{"formula": "cubic SnPtGe", "sg": "F-43m", "case": "substitutional aluminum on the germanium site (AlGe), 1 in 8", "xc": "r2SCAN+SOC", "remark": "doubtful: it includes the strain energy of another functional's geometry", "substitution energy [eV]": -1.21}
{"formula": "tetragonal Cs5CuO2Te", "sg": "P4/mmm", "case": "substitutional mercury on the copper site (HgCu), 1 in 4", "xc": "MACE-MPA-0 (machine-learned potential)", "substitution energy [eV]": 1.19}
{"formula": "cubic Ta3Al2C", "sg": "P4132", "case": "substitutional silicon on the carbon site (SiC), 1 in 4", "xc": "PET-MAD-S 1.6 (machine-learned potential)", "substitution energy [eV]": 2.83}
{"formula": "cubic RuZn6", "sg": "Fm-3m", "case": "substitutional indium on the zinc site (InZn), 1 in 24", "xc": "BEEF-vdW", "remark": "doubtful: it includes the strain energy of another functional's geometry", "substitution energy [eV]": 0.74}
{"formula": "tetragonal Zr3GeO8", "sg": "I-42m", "case": "substitutional palladium on the germanium site (PdGe), 1 in 4", "xc": "MACE-MPA-0 (machine-learned potential)", "substitution energy [eV]": 5.91}
{"formula": "monoclinic SrHfP2O8", "sg": "C2/m", "case": "substitutional arsenic on the phosphorus site (AsP), 1 in 6", "xc": "r2SCAN+D3(BJ)", "substitution energy [eV]": 4.14}
{"formula": "rhombohedral tin disulfide", "sg": "R-3m", "case": "substitutional germanium on the tin site (GeSn) (site 1 of 2), 1 in 12", "xc": "r2SCAN+rVV10", "substitution energy [eV]": 0.97}
{"formula": "tetragonal In6GaBi", "sg": "P4/mmm", "case": "substitutional lead on the indium site (PbIn) (next to 4 Ga and 8 In), 1 in 24", "xc": "DFT-r2SCAN", "remark": "doubtful", "substitution energy [eV]": 0.19}
{"formula": "trigonal NbVC", "sg": "P3m1", "case": "substitutional germanium on the carbon site (Ge_C) (next to 6 V), 1 in 12", "xc": "DFT-HSE06", "substitution energy [eV]": 3.79}
{"formula": "orthorhombic ordered Si0.5Ge0.5", "sg": "Pnnm", "case": "substitutional antimony on the germanium site (SbGe), 1 in 16", "xc": "DFT-PBEsol", "substitution energy [eV]": 0.93}
{"formula": "stannite copper cadmium tin sulfide", "sg": "I-42m", "case": "substitutional platinum on the cadmium site (PtCd), 1 in 4", "xc": "PET-OMat-S (machine-learned potential)", "substitution energy [eV]": 1.79}
{"formula": "trigonal Mg2Y3Al", "sg": "P-3m1", "case": "substitutional gold on the magnesium site (AuMg), 1 in 12", "xc": "DFT-r2SCAN", "substitution energy [eV]": -1.47}
{"formula": "PrNi4Cd", "sg": "F-43m", "case": "In substituting for Cd, 1 in 4", "xc": "DFT-PBEsol", "substitution energy [eV]": -0.25}
{"formula": "tetragonal YCu2BiO2Se2", "sg": "P4mm", "case": "substitutional lanthanum on the yttrium site (LaY), 1 in 4", "xc": "DFT-PBEsol", "substitution energy [eV]": 0.00}
{"formula": "rhombohedral LiLa2FeO6", "sg": "R-3", "case": "substitutional calcium on the lanthanum site (CaLa), 1 in 8", "xc": "DFT-r2SCAN", "remark": "not the ground state", "substitution energy [eV]": 4.04}
{"formula": "M-YTaO4", "sg": "C2/c", "case": "Bi substituting for Y, 1 in 8", "xc": "DFT-r2SCAN", "substitution energy [eV]": 7.19}